Calculated properties

Within SevenNet-0 (machine-learned potential), La5As3 in #193 (remark: doubtful: it relaxed to a cell whose proportions differ from the given one's by over 8%) is found to have a volume per atom of 29 Å3/atom.
ordered Mg0.5Zn0.5O in #12 (at 4 gigapascals) was studied in HSE06, where its calculated energy gap equals 4.1 eV. Experiment gives Mg0.5Zn0.5O (alloy) a band gap of 4.5 eV (film).
Within SevenNet-0 (machine-learned potential), CsRb2ReO4 in I-42m is found to have a volume per atom of 23 Å3/atom.
Mo4Cu3 in #69 was studied in EAM (force field) (remark: doubtful: it relaxed to a cell whose proportions differ from the given one's by over 8%), where its volume per atom equals 15 Å3/atom.
Gd2YMn4Sn4 in Immm was studied in MS0 (remark: not the ground state), where its DOS within ~0.4 eV of E_F equals 0.713 states/eV per atom, its spin polarization around the Fermi energy equals -50.47 % and its largest atomic spin magnetic moment equals 6.941 Bohr magnetons.
Within r²SCAN, ordered In0.75Ga0.25Bi in #166 is found to have a formation energy of 0.1 eV atom⁻¹.
Within vdW-DF-cx, Ba2CoAuN in #123 (+0.5% biaxial strain parallel to (001)) is found to have a DOS within ~0.2 eV of E_F of 0.482 states/eV per atom.
Within SCAN, RbTaP2O8 in #12 ([001] axis strained uniaxially by +1.5%) is found to have an E_strain of 0.231 meV atom⁻¹ and a tension-positive uniaxial stress of 0.638 GPa.